DFT results

Crystal  Symmetry  System  Method  Result
CoCu2Al  P2/m  -  GGA-PBE  mean distance between the cobalt site and the 12 closest atoms 2.596 Å
Ni1 Rb2 Te2  Immm  uniaxial [010] strain of -2%  GGA-PBE  longest Rb bond length in the first coordination shell 4.604 Å; mean strain normal to the load axis 0.441 %